Simulation summary

| compound | system | method | remark | isotropic component of the ¹⁷⁷Hf hyperfine tensor [MHz] | ¹⁷⁷Hf dipolar HFC A_dip (A∥ = A_iso + 2A_dip) [MHz] |
|---|---|---|---|---|---|
| monoclinic hafnium(IV) oxide | point defect W_i, charge -1, spin 1/2, about C1 symmetry, nucleus: Hf with 7 O at 2.07 to 2.24 Å, 2.88 Å from the atom with the most spin | r2SCAN on HSE06 geometries | hardly checked against measurements for such a metal; the isotropic part lacks core polarization | -8.40 | -0.56 |